{"compound": "CaAgGa", "space_group": "Pnma", "method": "DFT (r2SCAN)", "energy of formation [eV/atom]": -0.43}
{"compound": "YPdGa2", "space_group": "Cmcm, orthorhombic", "method": "DFT (r2SCAN)", "energy of formation [eV/atom]": -0.86}
{"compound": "La3ZnO", "space_group": "Imma, orthorhombic", "method": "r²SCAN+rVV10", "energy of formation [eV/atom]": -1.38}
{"compound": "AgGa2AsSe2", "space_group": "I-4m2, tetragonal", "method": "r²SCAN+rVV10", "energy of formation [eV/atom]": -0.47}
{"compound": "Ti2Ge", "space_group": "P-62m, hexagonal", "method": "r²SCAN+rVV10", "energy of formation [eV/atom]": -0.69}
{"compound": "AlSiP3", "space_group": "Pnma", "method": "r²SCANh", "energy of formation [eV/atom]": -0.39}
{"compound": "SrTb2Se4", "space_group": "Pnma, orthorhombic", "method": "DFT (r2SCAN)", "energy of formation [eV/atom]": -2.27}
{"compound": "Hf3MnIr2", "space_group": "P-3m1", "method": "DFT (r2SCAN)", "energy of formation [eV/atom]": -0.71}